Simulation summary

We ran BEEF-vdW on neutral Al on the Cu site (Al_Cu) (11-fold site) in Al2Cu3Ti [P63/mmc] (48-atom host supercell) and found that its average DOS within approximately ±0.4 eV of the Fermi level is 0.468 states/eV per atom.

We ran r2SCAN on the (001) surface of MgHfSb [P4/nmm] (7.3 Å film) and found that its WF is 3.82 eV.

We ran r2SCAN on a neutral In monovacancy (V_In) (site 1 of 4) in In4S3Se3 [Cm] (30-atom host supercell) and found that its net magnetic moment of the simulation cell (spin only) is 1 μB and its maximum site-projected spin moment is 0.396 μB.

We ran PBEsol on a neutral Pt monovacancy (V_Pt) in Al2LaPtRh [P4/nmm] (30-atom cell, chemical potentials of the pure elements) and found that its formation enthalpy is 3.26 eV.

When chalcopyrite CuInSe2 [I-42d] is calculated with v2-sregTM, the theoretical energy of the lowest unoccupied state relative to the highest occupied state is 0.000 eV.

When O7PbZr3 [P21/m] is calculated with r2SCAN, the CBM effective mass is 1.03 mₑ.

We ran r2SCAN+SOC on a neutral Hf monovacancy (V_Hf) (4-fold site) in Hf5Pt3 [I4/mcm] (32-atom host supercell) and found that its average DOS within approximately ±0.4 eV of the Fermi level is 0.907 states/eV per atom.

We ran HSE06 on BaMg2Sb2 [P-3m1] and found that its theoretical bandgap energy is 1.36 eV.

We ran PBEsol on a neutral Co monovacancy (V_Co) (next to 9 Co and 3 Ni) in Co2CuNi [P3m1] (36-atom host supercell) and found that its average DOS within approximately ±0.4 eV of the Fermi level is 0.932 states/eV per atom, its DOS spin polarization near E_F is -52.81 %, its net magnetic moment of the simulation cell (spin only) is 31.87 μB and its maximum site-projected spin moment is 1.712 μB.

When neutral C at an interstitial site (C_i) in Fe3Ga3Mn2 [Pmmm] (32-atom host supercell) is calculated with PBEsol, the average DOS within approximately ±0.4 eV of the Fermi level is 0.745 states/eV per atom, the DOS spin polarization near E_F is -38.76 % and the maximum site-projected spin moment is 2.489 μB.

When Al2NiPt5 [I4/mmm] is calculated with EAM (force field), the average volume per atom is 14.5 Å³/atom.

When Lu substituting for Ba in BaCuP2O7 [P-1] (1 in 4) is calculated with HSE06 (remark: doubtful), the theoretical largest gap near E_F is 2.395 eV.